Computed values

Hg4ZnS5 (space group No. 119) (+0.5% uniaxial strain along [100]) was studied in Hartree-Fock, where its energy relative to the unstrained structure equals 0.133 meV/atom and its stress along the uniaxial loading direction (positive for tension) equals 0.324 GPa. Within rVV10, SrIn2I4 (space group No. 12) (-2.4% biaxial strain in the (010) plane) is found to have an energy relative to the unstrained structure of 3.482 meV/atom and an average in-plane stress (tensile positive) of -0.573 GPa. Within PET-MAD-S 1.6+D3(BJ) (machine-learned potential), CsSnGaF6 (space group No. 1) (-3.6% uniaxial strain along [001], other dimensions held) is found to have an energy relative to the unstrained structure of 1.539 meV/atom and a stress along the uniaxial loading direction (positive for tension) of -0.808 GPa. Within r2SCAN+rVV10, beta-zirconium(IV) molybdate (-2.25% uniaxial strain along [001], other dimensions held) is found to have an energy relative to the unstrained structure of 4.248 meV/atom and a stress along the uniaxial loading direction (positive for tension) of -4.802 GPa. RbK2TlBr4 (space group No. 10) (+2.4% biaxial strain in the (001) plane) was studied in MACE-MPA-0 (machine-learned potential), where its energy relative to the unstrained structure equals 1.826 meV/atom and its average in-plane stress (tensile positive) equals 0.314 GPa. AcScTeO6 (space group No. 149) (-2% uniaxial strain along [0001]) was studied in PBEsol+D3(BJ), where its energy relative to the unstrained structure equals 1.885 meV/atom and its stress along the uniaxial loading direction (positive for tension) equals -2.083 GPa. Within PET-OMat-S (machine-learned potential), Be2Zn3S4Se (space group No. 119) (+3.6% shear strain between [100] and [001]) is found to have an energy relative to the unstrained structure of 3.873 meV/atom and a shearing stress of 1.883 GPa. Within DFT-r2SCAN, germanium(IV) selenide (GeSe2) (space group No. 122) (+3% biaxial strain in the (110) plane, other dimensions held) is found to have an energy relative to the unstrained structure of 7.804 meV/atom and an average in-plane stress (tensile positive) of 1.383 GPa. beta-gallium monosulfide (space group No. 194) (+3% uniaxial strain along [11-20]) was studied in rVV10, where its energy relative to the unstrained structure equals 5.568 meV/atom and its stress along the uniaxial loading direction (positive for tension) equals 2.592 GPa. wurtzite CdS (space group P63mc) (+1.5% biaxial strain in the (11-20) plane, other dimensions held) was studied in MACE-MPA-0 (machine-learned potential), where its energy relative to the unstrained structure equals 4.100 meV/atom and its average in-plane stress (tensile positive) equals 1.618 GPa. Ba5Te3SSe (space group Cm) (+1.8% shear strain between [001] and [010]) was studied in DFT-r2SCAN, where its energy relative to the unstrained structure equals 1.089 meV/atom and its shearing stress equals 0.482 GPa. TiSi4C5 (space group No. 82) (+2.4% biaxial strain in the (001) plane) was studied in PET-MAD-S 1.6 (machine-learned potential), where its energy relative to the unstrained structure equals 12.24 meV/atom and its average in-plane stress (tensile positive) equals 7.418 GPa. Within DFT (LDA), Mg2CdO3 (space group No. 164) (+1.6% biaxial strain in the (10-10) plane) is found to have an energy relative to the unstrained structure of 5.371 meV/atom and an average in-plane stress (tensile positive) of 5.069 GPa. Within vdW-DF3-opt2, Al6P2AsSb3 (space group No. 156) (+3% biaxial strain in the (11-20) plane) is found to have an energy relative to the unstrained structure of 18.00 meV/atom and an average in-plane stress (tensile positive) of 3.700 GPa. Within MACE-MPA-0 (machine-learned potential), AcCuOTe (space group P4/nmm) (+2% biaxial strain in the (001) plane) is found to have an energy relative to the unstrained structure of 6.536 meV/atom and an average in-plane stress (tensile positive) of 2.352 GPa. GaPSSe3 (space group P1) (+1.5% biaxial strain in the (001) plane, other dimensions held) was studied in DFT-r2SCAN, where its energy relative to the unstrained structure equals 1.507 meV/atom and its average in-plane stress (tensile positive) equals 0.600 GPa.